Calculated properties

A (1 0 0) slab of lanthanum copper oxytelluride in P4/nmm (6.2 Å film) was studied in PBEsol, where its specific surface energy equals 0.69 J m⁻².
Within PET-OMAD-S (machine-learned potential), the (11-20) surface of MgZnSe2 in R3m (8.2 Å film) is found to have a specific surface energy of 0.41 J m⁻².
A (10-10) slab of alpha-gallium nitride (11.2 Å film) was studied in PBEsol (remark: doubtful: it includes the strain energy of another functional's geometry), where its specific surface energy equals 1.71 J m⁻².
A (1 0 0) slab of MnP-type nickel monosilicide (5.1 Å film) was studied in PBE (remark: doubtful: it includes the strain energy of another functional's geometry), where its specific surface energy equals 2.06 J m⁻².
Within SCAN, the (100) surface of BAl2P2As in Imm2 (9.2 Å film) (remark: doubtful: it includes the strain energy of another functional's geometry) is found to have a specific surface energy of 0.99 J m⁻².
A (0 1 0) slab of Ba2LaNbO6 in C2/m (6.1 Å film) was studied in PBEsol (remark: doubtful: it includes the strain energy of another functional's geometry), where its specific surface energy equals 0.97 J m⁻².
A (1 0 0) slab of body-centered tetragonal indium (11.5 Å film) was studied in LDA, where its specific surface energy equals 0.63 J m⁻². Measurements on In (I4/mmm) find a mean surface energy of 0.63 J/m² (generally measured just below melting point).
Within PET-OMat-S (machine-learned potential), the (100) surface of Ga2AlP3 in Imm2 (5.8 Å film) is found to have a specific surface energy of 0.84 J m⁻².
Within PBEsol, a (1 0 0) slab of InAl2SbAs2 in Imm2 (10.5 Å film) is found to have a specific surface energy of 0.61 J m⁻².
Within PBE+D3, a (0 1 0) slab of GaAlP2 in Pmc2_1 (13.4 Å film) (remark: doubtful: it includes the strain energy of another functional's geometry) is found to have a specific surface energy of 0.84 J m⁻².
Within PBE, a (1 1 0) slab of zinc-blende boron phosphide (7.9 Å film) is found to have a specific surface energy of 1.96 J m⁻².
Within r2SCAN, the (010) surface of GaAl2P2As in Imm2 (11.7 Å film) (remark: doubtful: it includes the strain energy of another functional's geometry) is found to have a specific surface energy of 1.07 J m⁻².
Within PET-OMat-S (machine-learned potential), a (1 0 0) slab of In2AlSb2As in Imm2 (4.4 Å film) is found to have a specific surface energy of 0.35 J m⁻².
A (0 1 0) slab of Cd5HgSe3Te3 in Cm (6.7 Å film) was studied in r2SCAN (remark: doubtful: it includes the strain energy of another functional's geometry), where its specific surface energy equals 0.31 J m⁻².
A (11-20) slab of 1T-platinum ditelluride (4.1 Å film) was studied in PBE, where its specific surface energy equals 0.49 J m⁻².
Within PET-OMAD-S (machine-learned potential), the (11-20) surface of TaWC in P3m1 (9.2 Å film) is found to have a specific surface energy of 3.61 J m⁻².